Calculated properties

According to ωB97X-D3(BJ), the transition structure for formation of TiBr$_3$Cl and TiBrCl$_3$ via gas-phase ligand exchange of TiBr$_4$ with TiCl$_4$ (singlet path, step 1 of 2) has a d(Ti–Br) for the bond broken by the reaction of 2.36 angstrom, a Mayer bond order for the titanium–bromine bond that undergoes cleavage in the reaction of 1.01, a d(Ti–Cl) for the bond broken by the reaction of 2.22 angstrom, a Mayer bond order for the titanium–chlorine bond that undergoes cleavage in the reaction of 0.98, a Ti–Cl separation for the bond created by the reaction of 2.99 angstrom and a MBO of the Ti–Cl bond that forms in the reaction of 0.19.